the reaction Ru(MeCp)* + O* → Ru* + cyclo[C(CH3)(O)CHCHCHCH]* on Ru(0001) by RPBE//rev-vdW-DF2 (remark: only an estimate, as no saddle converged) => energy barrier measured from the isolated adsorbed reactants 2.45 eV
CHCCHCHCC* + O* → CCCHCHCC* + OH* step on the (110) surface of Mo by rev-vdW-DF2 (remark: this method missed its lab check) => energy barrier measured from the isolated adsorbed reactants 1.85 eV